HSE06 predicts that Mg₂Ba₃As₄ (#12) has a calculated E_g of 0.19 eV.
HISS gives a sheet of CoS2O6F2 (P-3) (1 layer) a calculated E_g of 6.49 eV.
PBEsol gives the (100) facet of CuPd₂Sc (#139) (10.1 Å film) a calculated E_g of 0.00 eV.
HSE12s gives a (110) slab of Al₅CuRu₄ (about 9 Å thick ({310} on the underlying cubic axes), with Pt for the outermost Ru) a calculated E_g of 0.00 eV.
HSE06 gives the (11-20) facet of SnPbSSe (#160) (8.4 Å film) (remark: doubtful: the cells may differ in a second way, such as a distortion that only some of them made, so their differences needn't come from the stated change) a calculated E_g of 1.40 eV.
HSE06 gives Al₃Pt₃ZrHf₂ (#38) a calculated E_g of 0.00 eV.
HSE06+D3(BJ) predicts that InAl3Ga2Se5S (Cm) has a calculated E_g of 1.92 eV.
LDA predicts that W2O3I2Br2 (P1) has a calculated E_g of 0.00 eV.
HSE06 predicts that the (100) facet of Sn₇Au₂Ni₄ (#12) (13.2 Å film) has a calculated E_g of 0.00 eV.
PBEsol gives the (010) facet of Ba₂GeBi₂ (#12) (6.9 Å film) a calculated E_g of 0.27 eV.
r²SCAN predicts that the (10-10) facet of Al₂GaNi₄Y (#166) (5.8 Å film) has a calculated E_g of 0.00 eV.
HISS gives AgLi₂NaI₄ (#39) a calculated E_g of 4.44 eV.
HSE06 gives Nb₂TaSe₃ (#155) a calculated E_g of 0.00 eV.
HSE06 predicts that the (100) facet of high-pressure UO₃ (13.0 Å film) has a calculated E_g of 3.68 eV. When bulk UO3 (phase not stated) is measured, the band gap is 2.3 eV.
HISS predicts that the (100) facet of V₂HfP (#63) (8.3 Å film) has a calculated E_g of 0.00 eV.
MVS gives the (100) facet of MgCs₂Cl₄ (#139) (7.6 Å film) a calculated E_g of 5.26 eV.
WC predicts that NbTaAl₂O₈ (#3) has a calculated E_g of 3.31 eV.
LDA gives the (010) facet of Y₅LaSb₆ (#12) (13.1 Å film) a calculated E_g of 0.00 eV.
HSE03 predicts that the (100) surface of BaSe2S (P-421m) (7.1 Å film) has a calculated E_g of 2.02 eV.
HSE12 predicts that the (110) facet of Y₂SrTe₄ (#63) (8.3 Å film) has a calculated E_g of 2.64 eV.
TASK gives Na₂KAsO₄ (#121) a calculated E_g of 6.22 eV.
HSE06 predicts that the (100) surface of Ag2AuVS4 (I-42m) (13.8 Å film) has a calculated E_g of 0.68 eV.
PBEsol gives the (110) facet of IrYGe (#62) (5.4 Å film) a calculated E_g of 0.00 eV.
r2SCAN+D3(BJ) gives the (100) facet of ZnAgSrSi₂ (#119) (4.3 Å film) a calculated E_g of 0.00 eV.